Within rev-vdW-DF2, SiF3N(CH3)2 adsorbed on Si-terminated hexagonal MoSi2(10-11) (remark: this method missed its lab check on binding energies) is found to have a ΔG$_{ads}$ (harmonic approximation, 200 °C, 10 Pa) of 0.78 eV, a ΔG$_{ads}$ (harmonic approximation, 300 °C, 10 Pa) of 1.03 eV and a ΔG$_{ads}$ (harmonic approximation, 400 °C, 10 Pa) of 1.28 eV. Within optB88-vdW//rev-vdW-DF2, CF4 adsorbed on Ru(0001) (remark: the same calculation in rev-vdW-DF2 missed its lab check on binding energies) is found to have a ΔG$_{ads}$ (harmonic approximation, 200 °C, 10 Pa) of 0.83 eV, a ΔG$_{ads}$ (harmonic approximation, 300 °C, 10 Pa) of 1.03 eV and a ΔG$_{ads}$ (harmonic approximation, 400 °C, 10 Pa) of 1.23 eV. Within rev-vdW-DF2, HCHO adsorbed on the Mo (321) facet (remark: this method missed its lab check on binding energies) is found to have a ΔG$_{ads}$ (harmonic approximation, 200 °C, 10 Pa) of -1.25 eV, a ΔG$_{ads}$ (harmonic approximation, 300 °C, 10 Pa) of -0.99 eV and a ΔG$_{ads}$ (harmonic approximation, 400 °C, 10 Pa) of -0.73 eV. Within RPBE//rev-vdW-DF2, AlH$_{2}$(CH$_{3}$) adsorbed on θ-CuAl$_{2}$(001) with Al termination (remark: the same calculation in rev-vdW-DF2 missed its lab check on binding energies) is found to have a ΔG$_{ads}$ (harmonic approximation, 200 °C, 10 Pa) of -0.19 eV, a ΔG$_{ads}$ (harmonic approximation, 300 °C, 10 Pa) of 0.08 eV and a ΔG$_{ads}$ (harmonic approximation, 400 °C, 10 Pa) of 0.33 eV. Within r2SCAN+rVV10//rev-vdW-DF2, Ti(CH3)2Cp2 adsorbed on Si-terminated C54-TiSi2(111) (remark: the same calculation in rev-vdW-DF2 missed its lab check on binding energies) is found to have a ΔG$_{ads}$ (harmonic approximation, 200 °C, 10 Pa) of 0.63 eV, a ΔG$_{ads}$ (harmonic approximation, 300 °C, 10 Pa) of 0.89 eV and a ΔG$_{ads}$ (harmonic approximation, 400 °C, 10 Pa) of 1.16 eV. Within r2SCAN+rVV10//rev-vdW-DF2, CH$_{2}$NH adsorbed on the Ir (111) facet (remark: the same calculation in rev-vdW-DF2 missed its lab check on binding energies) is found to have a ΔG$_{ads}$ (harmonic approximation, 200 °C, 10 Pa) of -0.78 eV, a ΔG$_{ads}$ (harmonic approximation, 300 °C, 10 Pa) of -0.50 eV and a ΔG$_{ads}$ (harmonic approximation, 400 °C, 10 Pa) of -0.22 eV. CHCOH adsorbed on the Rh (111) facet was studied in RPBE//rev-vdW-DF2 (remark: the same calculation in rev-vdW-DF2 missed its lab check on binding energies), where its ΔG$_{ads}$ (harmonic approximation, 200 °C, 10 Pa) equals -1.25 eV, its ΔG$_{ads}$ (harmonic approximation, 300 °C, 10 Pa) equals -0.97 eV and its ΔG$_{ads}$ (harmonic approximation, 400 °C, 10 Pa) equals -0.69 eV.